{"compound": "HfTi2Ni2Si3", "space_group": "Pm", "system": "neutral Ni-on-Ti antisite (9-fold site), 32-atom cell, from the pure elements", "method": "r2SCAN", "formation energy E_f [eV]": 0.9}
{"compound": "ZrCu2Ga", "space_group": "P63/mmc", "system": "(10-10) surface, 10.8 Å film", "method": "SG4", "remark": "doubtful: it includes the strain energy of another functional's geometry", "E_surf [J/m²]": 2.3}
{"compound": "HfZrV4", "space_group": "F-43m", "system": "W at the Hf position, 1 in 4", "method": "r2SCAN", "unit cell dimension a [angstrom]": 7.269, "avg. dopant–NN distance (16 neighbors) [angstrom]": 2.988, "volume change per atom [%]": -1.622}
{"compound": "CaTl2O4", "space_group": "Cmcm", "system": "Ge substituting for Tl, 1 in 12", "method": "BEEF-vdW", "remark": "doubtful: it includes the strain energy of another functional's geometry", "substitutional energy [eV]": -2.4}
{"compound": "NbMo3S7Se", "space_group": "Pm", "system": "neutral Mo interstitial, 24-atom cell", "method": "r2SCAN+D3(BJ)", "remark": "doubtful: the cells may differ in a second way, such as a distortion that only some of them made, so their differences needn't come from the stated change", "N(E) within ~0.4 eV of E_F [states/eV per atom]": 0.208}
{"compound": "GeSiC3", "space_group": "Imm2", "method": "GFN1-xTB (tight binding)", "volume [A^3/atom]": 10}
{"compound": "CsYZnTe3", "space_group": "Cmcm", "method": "r2SCANh", "theoretical max. energy gap near E_F [eV]": 2.346, "theoretical E_gap (HOMO-LUMO) [eV]": 2.346}
{"compound": "(100) CsAgCl2 surface", "space_group": "P4/nmm", "system": "5.0 Å film", "method": "MGGAC", "E_vac − E_CBM [eV]": 2.3}
{"compound": "(11-20) Hf2ZrSiC4 surface", "space_group": "P3m1", "system": "5.2 Å film", "method": "HSE06", "theoretical energy band gap [eV]": 1.2}
{"compound": "(101) Y3AgZn2 surface", "space_group": "P4/mmm", "system": "10.1 Å film", "method": "PET-OMat-S (machine-learned potential)", "E_surf [J/m²]": 1.1}
{"compound": "(100) Al6AsSb5 surface", "space_group": "C2", "system": "6.4 Å film", "method": "r2SCAN", "E_vac − E_CBM [eV]": 4.9}
{"compound": "In8NAs7", "space_group": "R3", "method": "r2SCAN0", "remark": "doubtful: the run may have ended in a false, metastable or unconverged electronic or spin state", "theoretical energy band gap [eV]": 0.6}
{"compound": "IrIn6Se2S", "space_group": "P1", "method": "HSE06", "remark": "doubtful: it includes the strain energy of another functional's geometry", "enthalpy of formation [eV/atom]": -0.4}
{"compound": "Sc4RuCu2Ga", "space_group": "R-3m", "system": "neutral Ga vacancy, 32-atom cell, from the pure elements", "method": "TM", "remark": "doubtful: it includes the strain energy of another functional's geometry", "formation energy E_f [eV]": 2.3}
{"compound": "KBe4As3", "space_group": "P4/mmm", "system": "neutral K vacancy, 32-atom cell", "method": "revTPSS", "remark": "doubtful", "total spin moment m_s of the cell [μB]": 0.333, "largest single-site spin moment (m_max) [μB]": 0.019}
{"compound": "(101) Ag4Zn5Al surface", "space_group": "P4/mmm", "system": "11.0 Å film", "method": "PBEsol", "E_vac − E_F [eV]": 4.3}
{"compound": "Pt2Cu", "space_group": "Cmcm", "method": "r2SCAN+SOC", "enthalpy of formation [eV/atom]": -0.1}
{"compound": "Ti3Sn", "space_group": "Pm-3m", "system": "Cd at the Sn position, 1 in 8", "method": "HSE06", "N(E) within ~0.4 eV of E_F [states/eV per atom]": 0.909}
{"compound": "Hf3TiS7Se", "space_group": "Cm", "system": "neutral S vacancy (site 6 of 7), 36-atom cell", "method": "LDA", "total spin moment m_s of the cell [μB]": 0.004, "largest single-site spin moment (m_max) [μB]": 0.002}
{"compound": "AcCuTeO6", "space_group": "P312", "system": "(11-20) surface, 5.2 Å film", "method": "PBEsol", "net magnetic moment μ [μB/atom]": 0.0}
{"compound": "Ba3Pd2Ge4", "system": "(110)-oriented film, about 8 Å thick (on the ordered crystal's own axes)", "method": "r2SCAN", "E_vac − E_F [eV]": 3.1}
{"compound": "Na3Sr3As2Sb", "space_group": "P-62m", "method": "PBEsol", "enthalpy of formation [eV/atom]": -0.9}
{"compound": "Au2Ag7", "space_group": "P-31m", "method": "HISS", "volume [A^3/atom]": 18}
{"compound": "(110) HfTe4 surface", "space_group": "P4/mcc", "system": "9.2 Å film", "method": "r2SCAN+rVV10", "E_surf [J/m²]": 0.2}
{"compound": "BaCoNiP2", "space_group": "I-4m2", "method": "r2SCAN", "unit cell dimension a [angstrom]": 3.839, "c [angstrom]": 12.28, "density [g/cc]": 5.818, "mean NN distance [angstrom]": 2.440, "shortest interatomic contact [angstrom]": 2.212}
{"compound": "Cs3ClBr2", "space_group": "P-3m1", "method": "PBEsol+D3(BJ)", "theoretical max. energy gap near E_F [eV]": 4.316, "theoretical E_gap (HOMO-LUMO) [eV]": 4.316}
{"compound": "Hf3S3Se2Te", "space_group": "R3", "system": "2D sheet, 1 layer", "method": "LDA", "remark": "doubtful: it includes the strain energy of another functional's geometry", "enthalpy of formation [eV/atom]": -1.4}
{"compound": "BaMgS2", "space_group": "Pnma", "method": "r2SCAN", "orientationally averaged effective hole mass (harmonic average) [m_0]": 0.794}
{"compound": "(111) Mg2Rh6C surface", "space_group": "Fm-3m", "system": "4.5 Å film", "method": "vdW-DF2", "E_vac − E_F [eV]": 5.0}
{"compound": "CsK2ScP2O8", "space_group": "P-3m1", "system": "Ca substituting for K, 1 in 4", "method": "r2SCAN+D3(BJ)-ATM", "remark": "doubtful", "total spin moment m_s of the cell [μB]": 1}
{"compound": "Hf5Fe4Cu", "space_group": "P4/mmm", "method": "HISS", "N(E) within ~0.2 eV of E_F [states/eV per atom]": 0.251}
{"compound": "Rh2CoAl", "space_group": "P3m1", "system": "(11-20) surface, 4.0 Å film", "method": "HSE06", "E_vac − E_F [eV]": 4.4}